First-principles data

[PBEsol] VMoSSe₃ [P3m1] (remark: doubtful: it includes the strain energy of another functional's geometry): formation enthalpy = -0.77 eV per atom
[MACE-MPA-0 (machine-learned potential)] B₃AlP₂Sb₂ [P3m1]: lowest optical phonon frequency at Γ (imaginary shown as negative) = 69.92 cm-1
[r2SCAN] ordered Sn₀.₅Ge₀.₅N [I4̄2d], on the lattice of ZnGeN2 (remark: doubtful: two programs disagree under PBEsol): ⟨d⟩ from the Sn site to its 4 NNs = 2.172 Å
[r2SCAN+SOC] Sr₃CaRuN₄ [P1] (remark: doubtful: it includes the strain energy of another functional's geometry): enthalpy of mixing ΔH_mix from the P1̄ end members Ca₄RuN₄ and Sr₄RuN₄ = 8.820 meV atom⁻¹